Computed values

Q: What does r2SCAN+U shifted to the HSE06 gap give for Fe(SeO$_4$)F [P$\bar{1}$]?
A: The n(589 nm) at 42° from c is 1.82, the refractive index n at 23° from [010] (λ = 589 nm) is 1.87 and the n(589 nm) at 35° from the a axis is 1.88.